Calculated properties

Compound & Symmetry & Case & Functional & Remark & Result & experiment \\
\hline
HfTaW & Imma, no. 74 & - & HISS+SOC & - & calculated energy band gap 0.0 eV & - \\
KAuH₂ & Immm, no. 71 & - & r2SCAN meta-GGA & - & heat of formation -0.1 eV/atom & - \\
Li2ZnSiSe4 & I-4 & - & HSE06 hybrid DFT & - & lowest Γ-point phonon frequency excluding acoustic modes (imaginary reported as negative) 70.89 cm⁻¹ & - \\
Be₅Zn & F4̄3m, no. 216 & - & DFT-LDA & - & average DOS within approximately ±0.2 eV of the Fermi level 0.112 states/eV per atom; VRH shear modulus G 112.5 GPa; Young's modulus E in the Hill approximation 261.0 GPa; elastic stiffness coefficient c11 270.8 GPa; elastic stiffness coefficient c12 56.65 GPa; elastic stiffness coefficient c44 116.2 GPa & - \\
V₂TaSn & Cmcm, no. 63 & at the lattice parameters of Ti₂TaSn & HSE06 hybrid DFT & - & lowest Γ-point phonon frequency excluding acoustic modes (imaginary reported as negative) 19.06 cm⁻¹ & - \\
ordered Sc₂In₀.₅Al₀.₅ & P6̄m2, no. 187 & - & r2SCAN meta-GGA & - & intrinsic resistivity at 300 K 74 μΩ cm & - \\
NbRu₅ & Cmmm, no. 65 & - & HSE06 hybrid DFT & - & calculated energy band gap 0.0 eV & - \\
Au₉InSb₂ & P3̄m1, no. 164 & - & WC & - & average volume per atom 19 Å3/atom & - \\
MgZn₂In₂Se₆ & P1, no. 1 & biaxially strained by +2% in the (100) plane & DFT (PBEsol) & - & lowest Γ-point phonon frequency excluding acoustic modes (imaginary reported as negative) 44.24 cm⁻¹ & - \\
ordered Al₀.₅In₀.₅P₀.₂₅As₀.₂₅Sb₀.₅ & Cm, no. 8 & under uniaxial strain of -0.5% in the [100] direction & MACE-MPA-0 (machine-learned potential) & - & ΔE vs. the undeformed cell 0.166 meV/atom; uniaxial stress (tension positive) -0.377 GPa & - \\
o-hafnium oxide & Pca2₁, no. 29 & biaxially strained by -3% in the (001) plane & r2SCAN meta-GGA & - & lowest Γ-point phonon frequency excluding acoustic modes (imaginary reported as negative) 129.3 cm⁻¹; average κL at 300 K 15.37 W/m-K; average lattice thermal conductivity of the isotopically pure crystal at 300 K 15.43 W/m-K & unstrained HfO2 (phase not stated): thermal conductivity 1.14 W/(m K) (298 to 698 K) \\
MgAl2TiO6 & R3 & - & AM05 & doubtful: it includes the strain energy of another functional's geometry & heat of formation -3.0 eV/atom & - \\